Calculated properties

compound, symmetry, system, theory, remark, result
BaPb2C2O6F2, "R-3m, No. 166", (10-10) in-plane biaxial strain of -2.25%, rev-vdW-DF2, -, "energy relative to the unstrained cell 4.640 meV/atom; mean in-plane stress, positive in tension -2.166 GPa"
Sc2O3, R-3c, "+2% uniaxial strain along [0001], other dimensions held", rigid-ion Morse (force field), -, "energy relative to the unstrained cell 4.407 meV/atom; uniaxial stress, positive in tension 5.944 GPa"
GeSi3O8, "Cmmm, No. 65", "+2.25% shear, axes [010] and [001]", rigid-ion Morse (force field), -, energy relative to the unstrained cell 1.454 meV/atom; shear stress 2.419 GPa
intermetallic Ni3Cu5, "P2/m, No. 10", (010) in-plane biaxial strain of -0.75%, DFT-PBE, -, "energy relative to the unstrained cell 1.114 meV/atom; mean in-plane stress, positive in tension -1.930 GPa"
Cd2SnGeO6, "R3, No. 146", "(0001) biaxial strain, ε_∥ = +2.4%, ε_⊥ = 0", MACE-MPA-0 (machine-learned potential), -, "energy relative to the unstrained cell 16.11 meV/atom; mean in-plane stress, positive in tension 8.035 GPa"
vanadium tantalum molybdenum oxide (V2TaMoO8), "Cmmm, No. 65", -2.25% axial strain along [100] at fixed cross-section, SevenNet-l3i5 (machine-learned potential), -, "energy relative to the unstrained cell 12.08 meV/atom; uniaxial stress, positive in tension -8.981 GPa"
NiAs-type molybdenum mononitride, -, uniaxial strain ε = -2% along [1-100], PET-OMAD-S (machine-learned potential), -, "energy relative to the unstrained cell 5.124 meV/atom; uniaxial stress, positive in tension -9.263 GPa"
SiO2, P6422, -0.5% uniaxial strain along [11-20], non-SCC DFTB (tight binding), -, "energy relative to the unstrained cell 0.125 meV/atom; uniaxial stress, positive in tension -0.617 GPa"
osmium cobalt antimonide (OsCoSb4), "P2/m, No. 10", "(001) biaxial strain, ε_∥ = +2%, ε_⊥ = 0", DFT (LDA), -, "energy relative to the unstrained cell 15.21 meV/atom; mean in-plane stress, positive in tension 5.759 GPa"
magnesium cadmium zinc oxide (Mg3CdZn2O6), "Cm, No. 8", uniaxial strain ε = -1.5% along [010], DFT-PBEsol, -, "energy relative to the unstrained cell 1.006 meV/atom; uniaxial stress, positive in tension -1.647 GPa"
BiSbSeTe2, "Cm, No. 8", (001) in-plane biaxial strain of +3%, r2SCAN+D3(BJ), -, "energy relative to the unstrained cell 8.605 meV/atom; mean in-plane stress, positive in tension 1.362 GPa"
barium zirconium titanium oxide (Ba3ZrTi2O9), "Pmm2, No. 25", "(001) biaxial strain, ε_∥ = +3.6%, ε_⊥ = 0", rigid-ion Morse (force field), doubtful, "energy relative to the unstrained cell 38.11 meV/atom; mean in-plane stress, positive in tension 11.31 GPa"